Calculated properties

Q: What does MS1 give for Ba2SrCaSe3S (P1) (remark: doubtful: it includes the strain energy of another functional's geometry)?
A: The E_f is -2.2 eV/atom.

Task: estimate the LDA result for TiRuPtAl (P4mm) (remark: doubtful: it includes the strain energy of another functional's geometry).
Answer: E_f -0.9 eV/atom